Calculated properties

| formula | space group | case | theory | MLIP-BTE fraction of phonon thermal conductivity arising from intermode tunneling at 300 K [%] | fractional four-phonon scattering rate Γ4/Γ_tot of heat-carrying phonons at 300 K from the Boltzmann transport equation (BTE) using an ML interatomic potential [%] | phonon mean free path at 50% cumulative lattice thermal conductivity at 300 K (BTE, machine-learning potential) [nm] |
|---|---|---|---|---|---|---|
| Sc2InGa3O9 | P63cm | temperature: 300 | Boltzmann equation in PET-MAD, on a structure that the potential relaxed and DFT didn't | 6 | 6 | 53.0 |
| Ba3In2O6 | I4/mmm | temperature: 300 | Boltzmann equation in PET-MAD, on a structure that the potential relaxed and DFT didn't | 13 | 12 | 10.2 |